Computed values

r2SCAN on HSE06 geometries predicts that the complex formed by a Mg-for-Ga substitution and a Fe-for-Ga substitution in beta-Ga2O3 (charge +1, spin 3/2, on the Ga site with 6 O at a mean 2.00 Å and the Ga site with 6 O at a mean 2.00 Å, about C1 symmetry, nucleus: Fe with 6 O at 1.75 to 1.98 Å, part of the defect and with the most spin) (remark: transition-metal guests' couplings missed their lab check; the ground state is unsure; the orbital term is left out, and may be large) has an isotropic hyperfine constant a of iron-57 of -12.2 MHz and an anisotropic ⁵⁷Fe hyperfine coupling constant b (A∥ = a + 2b) of 0.38 MHz.
hybrid DFT (HSE06) gives the complex formed by a Li-for-Ga substitution and a Fe-for-Ga substitution in hexagonal GaN (charge -2, spin 5/2, about Cs symmetry, nucleus: Fe with 4 N at 1.88 to 2.02 Å, part of the defect and with the most spin) (remark: transition-metal guests' couplings missed their lab check; the orbital term is left out, and may be large) an isotropic hyperfine constant a of iron-57 of -14.0 MHz and an anisotropic ⁵⁷Fe hyperfine coupling constant b (A∥ = a + 2b) of -0.19 MHz.